{"compound": "gas-phase oxidative addition Ru(acac)2(CO) + HCl → RuH(acac)2Cl(CO)", "system": "acac: acetylacetonate", "method": "ωB97X-D3(BJ)", "remark": "a species has a lower, rearranged form", "chlorine–hydrogen distance across the broken bond in the product [Å]": 3.48, "Cl–H Mayer bond order in the product (broken bond)": 0.00, "interatomic distance R(Ru-Cl) of the newly created bond in the product [Å]": 2.35, "product Mayer bond order for the newly created Ru–Cl bond": 0.94, "interatomic distance R(Ru-H) of the newly created bond in the product [Å]": 1.58, "product Mayer bond order for the newly created Ru–H bond": 0.68}
{"compound": "gas-phase oxidative addition Rh(EtCp) + HCl → RhH(EtCp)Cl", "method": "ωB97X-D3(BJ)", "chlorine–hydrogen distance across the broken bond in the product [Å]": 2.67, "Cl–H Mayer bond order in the product (broken bond)": 0.03, "interatomic distance R(Rh-Cl) of the newly created bond in the product [Å]": 2.26, "product Mayer bond order for the newly created Rh–Cl bond": 0.85, "interatomic distance R(Rh-H) of the newly created bond in the product [Å]": 1.55, "product Mayer bond order for the newly created Rh–H bond": 0.91}
{"compound": "transition state of the gas-phase oxidative addition Ru(Me-amd)2(CO) + HCl → RuH(Me-amd)2Cl(CO)", "system": "singlet path, step 1 of 2; Me-amd: N,N'-dimethylacetamidinate", "method": "ωB97X-D3(BJ)", "scissile Cl–H bond distance [Å]": 1.30, "Cl–H Mayer BO (bond cleaved in the reaction)": 0.88, "Ru–Cl separation for the bond created by the reaction [Å]": 2.61, "Ru-Cl Mayer bond order (bond formed by the reaction)": 0.38, "Ru–H separation for the bond created by the reaction [Å]": 2.32, "Ru-H Mayer bond order (bond formed by the reaction)": 0.07}
{"compound": "gas-phase oxidative addition Ru(Me-amd)2(CO) + HCl → RuH(Me-amd)2Cl(CO)", "system": "Me-amd: N,N'-dimethylacetamidinate", "method": "ωB97X-D3(BJ)", "remark": "a species has a lower, rearranged form", "chlorine–hydrogen distance across the broken bond in the product [Å]": 3.57, "Cl–H Mayer bond order in the product (broken bond)": 0.00, "interatomic distance R(Ru-Cl) of the newly created bond in the product [Å]": 2.42, "product Mayer bond order for the newly created Ru–Cl bond": 0.79, "interatomic distance R(Ru-H) of the newly created bond in the product [Å]": 1.54, "product Mayer bond order for the newly created Ru–H bond": 0.80}
{"compound": "reactant complex of the gas-phase oxidative addition Rh(Me-amd)(CO)2 + HCl → RhH(Me-amd)Cl(CO)2", "system": "singlet; Me-amd: N,N'-dimethylacetamidinate", "method": "ωB97X-D3(BJ)", "scissile Cl–H bond distance [Å]": 1.32, "Cl–H Mayer BO (bond cleaved in the reaction)": 0.86, "Rh–Cl separation for the bond created by the reaction [Å]": 3.44, "Rh-Cl Mayer bond order (bond formed by the reaction)": 0.10, "Rh–H separation for the bond created by the reaction [Å]": 2.15, "Rh-H Mayer bond order (bond formed by the reaction)": 0.09}
{"compound": "vapor-phase abstraction reaction of SiH₂Cl₂ with chlorine atoms producing SiHCl₂ and HCl", "method": "ωB97X-D3(BJ)", "r(Cl–H) for the bond formed in the second product [Å]": 1.28, "Mayer bond index for the Cl-H bond formed in the second product": 0.99, "q(Cl) (Hirshfeld, second product) [e]": -0.13}
{"compound": "gas-phase oxidative-addition TS for Pt(CH₃)₂(CO)₂ + HCl → PtH(CH₃)₂Cl(CO)₂", "system": "on the singlet surface", "method": "ωB97X-D3(BJ)", "distance between the Cl and H atoms of the bond being broken [Å]": 1.81, "MBO(Cl–H) for the breaking bond": 0.35, "r_Pt–Cl (forming bond) [Å]": 2.51, "Pt–Cl Mayer bond order (forming bond)": 0.49, "r_Pt–H (forming bond) [Å]": 1.63, "Pt–H Mayer bond order (forming bond)": 0.54}
{"compound": "the reactant complex of the gas-phase oxidative addition MoCp(CO)(NO) + HCl → MoHCpCl(CO)(NO)", "system": "singlet", "method": "ωB97X-D3(BJ)", "scissile Cl–H bond distance [Å]": 1.29, "Cl–H Mayer BO (bond cleaved in the reaction)": 0.94, "Mo–Cl separation for the bond created by the reaction [Å]": 2.53, "Mo-Cl Mayer bond order (bond formed by the reaction)": 0.40, "Mo–H separation for the bond created by the reaction [Å]": 3.17, "Mo-H Mayer bond order (bond formed by the reaction)": 0.00}
{"compound": "the gas-phase oxidative addition Ir(Me-amd)(CO) + HCl → IrH(Me-amd)Cl(CO)", "system": "Me-amd: N,N'-dimethylacetamidinate", "method": "ωB97X-D3(BJ)", "chlorine–hydrogen distance across the broken bond in the product [Å]": 3.03, "Cl–H Mayer bond order in the product (broken bond)": 0.00, "interatomic distance R(Ir-Cl) of the newly created bond in the product [Å]": 2.31, "product Mayer bond order for the newly created Ir–Cl bond": 0.83, "interatomic distance R(Ir-H) of the newly created bond in the product [Å]": 1.53, "product Mayer bond order for the newly created Ir–H bond": 0.97}
{"compound": "the reactant complex of the gas-phase oxidative addition CoCl2 + HCl → CoHCl3", "system": "quartet", "method": "ωB97X-D3(BJ)", "scissile Cl–H bond distance [Å]": 1.29, "Cl–H Mayer BO (bond cleaved in the reaction)": 0.94, "Co–Cl separation for the bond created by the reaction [Å]": 2.50, "Co-Cl Mayer bond order (bond formed by the reaction)": 0.34, "Co–H separation for the bond created by the reaction [Å]": 2.78, "Co-H Mayer bond order (bond formed by the reaction)": 0.00}